Simulation summary

## m-ZrO2(-111) fluorinated to 18.0 F per nm², reaction Zr* + 4 F* + 2 CF3COOH(g) → Zr vacancy + ZrF2(CF3COO)2(g) + 2 HF(g) at a top Zr atom (originally bonded to 6 F; already out on the surface, 6.4 Å from its lattice site), on a reconstructed surface, cell area 1.33 nm²
RPBE//r2SCAN+rVV10 results
remark: r2SCAN+rVV10 missed its lab check on which materials etch; the surface has many rebuilt forms, and lower ones may exist; the surface is metastable, as it has a lower form
overall reaction energy, normalised to the number of atoms removed: 1.81 eV

## sixfold-coordinated site on the α-AlF3 (01-12) surface, reaction Al* + 3 F* + HCl(g) → Al vacancy + AlF2Cl(g) + HF(g) at a top Al atom (originally bonded to 6 F), cell area 1.92 nm²
HSE06-D3(BJ)//r2SCAN+rVV10 results
remark: r2SCAN+rVV10 missed its lab check on which materials etch
overall reaction energy, normalised to the number of atoms removed: 5.46 eV

## LaCl3 (10-10) surface, reaction La* + 3 Cl* + 3 NH3(g) → La vacancy + La(NH2)3(g) + 3 HCl(g) at a top La atom (originally bonded to 8 Cl), cell area 1.96 nm²
ωB97M-V//r2SCAN+rVV10 results
remark: r2SCAN+rVV10 missed its lab check on which materials etch
overall reaction energy, normalised to the number of atoms removed: 9.95 eV

## β-ZrF4(100) with one ZrF4 adunit, reaction Zr* + 4 F* + 2 H2O(g) → ZrF2(OH)2(g) + 2 HF(g) at the added Zr atom (originally bonded to 6 F), cell area 1.54 nm²
ωB97M-V//r2SCAN+rVV10 results
remark: r2SCAN+rVV10 missed its lab check on which materials etch
overall reaction energy, normalised to the number of atoms removed: 3.05 eV

## HfF4(100) with one added HfF4 unit, reaction Hf* + 4 F* + 3 SiI4(g) → HfFI3(g) + 3 SiFI3(g) at the added Hf atom (originally bonded to 6 F), cell area 1.52 nm²
ωB97M-V//r2SCAN+rVV10 results
remark: r2SCAN+rVV10 missed its lab check on which materials etch
overall reaction energy, normalised to the number of atoms removed: 1.45 eV

## SnF4 (001) surface, reaction Sn* + 4 F* + 2 HCOOH(g) → Sn vacancy + SnF2(HCOO)2(g) + 2 HF(g) at a top Sn atom (originally bonded to 6 F), cell area 1.65 nm²
rev-vdW-DF2//r2SCAN+rVV10 results
remark: r2SCAN+rVV10 missed its lab check on which materials etch
overall reaction energy, normalised to the number of atoms removed: 2.82 eV

## HfF4 bulk phase (C2/c), etch reaction HfF4(s) + DME(g) → HfF4(DME)(g) (DME = 1,2-dimethoxyethane)
r2SCAN+rVV10 results
overall reaction energy, normalised to the number of atoms removed: 1.21 eV

## BaF2(111), reaction Ba* + 2 F* + H2(g) → Ba vacancy + BaHF(g) + HF(g) at a top Ba atom (originally bonded to 7 F), 1.48 nm² cell
RPBE//r2SCAN+rVV10 results
remark: r2SCAN+rVV10 missed its lab check on which materials etch
overall reaction energy, normalised to the number of atoms removed: 6.57 eV

## ScF3(100) at its fivefold site, reaction Sc* + 3 F* + 2 HI(g) → Sc vacancy + ScFI2(g) + 2 HF(g) at a top Sc atom (originally bonded to 5 F), 1.62 nm² cell
rev-vdW-DF2//r2SCAN+rVV10 results
remark: r2SCAN+rVV10 missed its lab check on which materials etch; includes a rearrangement of the surface; the vacancy's form may be peculiar to r2SCAN+rVV10
overall reaction energy, normalised to the number of atoms removed: 5.58 eV

## bare α-Al2O3(0001), reaction Al* + 3 HCl(g) + 2 THF(g) → Al vacancy holding 3 H + AlCl3(THF)2(g) at a top Al atom (originally bonded to 3 O), 1.37 nm² cell
HSE06-D3(BJ)//r2SCAN+rVV10 results
remark: not checked against measurements
overall reaction energy, normalised to the number of atoms removed: -3.42 eV

## PdCl2 bulk phase (Pnnm), etch reaction PdCl2(s) + 2 CF3COOH(g) → Pd(CF3COO)2(g) + 2 HCl(g)
rev-vdW-DF2//r2SCAN+rVV10 results
remark: only r2SCAN+rVV10 has a lab check's verdict
overall reaction energy, normalised to the number of atoms removed: 2.36 eV

## MgCl2 (10-14) surface, reaction Mg* + 2 Cl* + CH3COOH(g) → Mg vacancy + MgCl(CH3COO)(g) + HCl(g) at a top Mg atom (originally bonded to 5 Cl), cell area 1.56 nm²
rev-vdW-DF2//r2SCAN+rVV10 results
remark: r2SCAN+rVV10 missed its lab check on which materials etch
overall reaction energy, normalised to the number of atoms removed: 2.80 eV